{"compound": "BeGaBS4", "space_group": "I222", "method": "HSEsol", "computed E_g [eV]": 3.21}